Computed values

Compound	Space group	System	Functional	Remark	P 2p EB(defective) − EB(pristine) in the initial-state picture for an atom 4.0 Å from the defect centre [eV]	Ga 2p EB(defective) − EB(pristine) in the initial-state picture for an atom 4.2 Å from the defect centre [eV]	Average change in gallium 2p binding energy from its perfect-crystal value for 4 atoms 5.0 Å from the defect center (initial-state approximation) [eV]	Ga 2p EB(defective) − EB(pristine) in the initial-state picture for an atom 5.7 Å from the defect centre [eV]
zinc-blende GaP	F-43m, No. 216	pair made of substitutional silicon on the gallium site and a missing gallium atom, charge state -2	r2SCAN	such values missed their lab check, which had only other elements; one k-point can split like atoms by about 0.3 eV	-0.04	-0.75	-0.78	-0.75